First-principles data

BrPV, 2D sheet, ε_biax = -1% in plane by PBEsol (remark: doubtful) -> spin polarization near EF -27.12 %
MnPtSb [F-43m] by WC -> spin polarization near EF 75.16 %, maximum spin magnetic moment on a single atom 3.780 μB; vs experimental value: ordered moment 4.02 μB (half-Heusler, for Mn, spin moment only, XMCD sum rules)